At the PBEsol level, InSnO3 [P-31m] shows a theoretical band gap of 0.9 eV.

According to PET-OMat-S (machine-learned potential), Mg2HgS3 [Fdd2] has a formation energy of -1.0 eV/atom.

At the PBEsol level, a neutral Nb-on-Ta antisite (site 2 of 2) in V2NbTa2C5 [R3m] (40-atom cell) shows a density of states within about 0.4 eV of the Fermi level of 0.439 states/eV per atom.

At the r2SCAN level, the (100) facet of Ni5In [Cmmm] (7.3 Å film) shows a theoretical band gap of 0.0 eV.